DFT results

[r2SCAN+rVV10] SiH2Cl2 adsorbed at the bare (1-102) face of α-Al2O3, molecular adsorption, coverage 0.82 nm⁻²: shortest interfacial Cl-Al bond, adsorbate Cl to substrate Al = 2.31 angstrom, shortest interfacial Si-O bond, adsorbate Si to substrate O = 1.68 angstrom, largest Δr(Si–Cl) upon adsorption = 0.337 angstrom, largest Δr(Si–H) upon adsorption = -0.011 angstrom